Simulation summary

boron impurity at the (20-21)[1-210] symmetric tilt boundary in hexagonal close-packed ruthenium (most stable interstitial site, solute coverage of 1 atom per 0.72 nm²) was studied in DFT-r2SCAN (remark: this method missed its lab check), where its solute binding energy relative to an interstitial site in bulk Ru, negative if bound equals -1.56 eV.